[r²SCAN] orthorhombic molybdenum mononitride [Pnma], Br interstitial, another low-energy configuration, substitutional Br on the N sublattice with the ejected N left off-lattice, Br with 6 Mo and 9 N neighbors and 0.12 Å from the closest N site of the perfect crystal: lowest of the three local vibrational mode energies of Br (host atoms fixed) = 32 meV, intermediate ħω of the three localized Br modes in a rigid host lattice = 36 meV, ħω_max of the three Br modes (fixed host) = 37 meV
[r²SCAN] cubic ruthenium monosilicide [Pm-3m], Br interstitial, preferred site, Br with 2 Si and 4 Ru as neighbors, host Si displaced from regular lattice positions: lowest of the three local vibrational mode energies of Br (host atoms fixed) = 26 meV, intermediate ħω of the three localized Br modes in a rigid host lattice = 26 meV, ħω_max of the three Br modes (fixed host) = 37 meV